Computed values

PBEsol run on ScCs₂Cl₅ (space group P4/mmm, #123), Zr replacing Sc, 1-in-4 replacement finished: net magnetic moment of the simulation cell (spin only) = 0.999 μB, largest local spin magnetic moment μ_spin = 0.501 μB
r2SCAN run on CsCu3O2 (space group P-3m1), Ni substituting for Cu, 1 in 18 finished: net magnetic moment of the simulation cell (spin only) = 1 μB, largest local spin magnetic moment μ_spin = 0.775 μB
optPBE-vdW run on silicon dioxide (SiO₂) (space group Im-3m, #229), Ag replacing Si, 1-in-8 replacement finished: net magnetic moment of the simulation cell (spin only) = 1 μB, largest local spin magnetic moment μ_spin = 0.316 μB
TM run on tetragonal rutile stannic oxide, Mn replacing Sn, 1-in-8 replacement finished: net magnetic moment of the simulation cell (spin only) = 3 μB, largest local spin magnetic moment μ_spin = 2.750 μB